Calculated properties

compound  space group  functional  remark  result
Sr2Ru5B4  Fmmm  r²SCAN  -  mean Sr Bader volume 16.7 Å3; mean Ru Bader volume 17.4 Å3; mean B Bader volume 9.7 Å3
Zr3PbO  Cmcm  r²SCAN  -  interband ε2 averaged over 800–2500 nm 34
Bi2ScS4Br  C2/m  r2SCAN+rVV10  -  electron effective mass m* (in-plane) 0.62 m0; electron density-of-states effective mass 1.2 m0; effective density of states in the conduction band at room temperature 3.4e+19 per cm³; energy of the next conduction band above the lowest one 0.01 eV; effective mass of a hole (m*h) 0.86 m0; in-plane hole effective mass m*h,∥ 0.69 m0
Sr2Rh3Ir2B4  Fmmm  r²SCAN  -  V/N 14.3 Å³ per atom
K2LiMnP2  Ibam  HSE06  -  theoretical Eg (one spin channel) 2.38 eV
C10H16Br6In2P2  Pm  r2SCAN+rVV10 shifted to the HSE06 gap  -  n(589 nm) at 36° from c 1.78; nb(589 nm) 1.84; real part of the refractive index at 589 nm with the electric field 42° off the a axis 1.86
Sn2S3  P21/m  r2SCAN+rVV10  -  effective mass of electrons at an angle of 13° to the normal of the (100) plane 0.37 m0; me* along b 0.44 m0; electron effective mass at 13° from the c axis 0.74 m0
PrRh2Ge2  I4/mmm  r²SCAN  -  D(EF) 0.54 per eV per atom
TaMnIrGa  F-43m  r²SCAN  -  minimum Ir–Ga interatomic distance 2.64 Å; minimum Ta–Mn interatomic distance 2.64 Å
Cs2NaInF6  Fm-3m  r²SCAN  -  r2SCAN band gap without spin-orbit coupling 6.51 eV
Ca3Cu2  Cmc21  r2SCAN+rVV10  metallic, and in good metals electrons carry most of the heat  bulk modulus divided by modulus of rigidity 2.08; longitudinal sound velocity 4.05 km s⁻¹; S-wave velocity VS 2.19 km s⁻¹; average elastic wave velocity vm 2.44 km s⁻¹; ΘD 242 K; minimum lattice thermal conductivity κ_min 0.52 W/(m K)
La3Cu2Ag2  C2/m  r²SCAN  -  C44 19.6 GPa; C55 16.8 GPa; C66 10.3 GPa; C15 1.1 GPa; C25 3.8 GPa; C35 6.8 GPa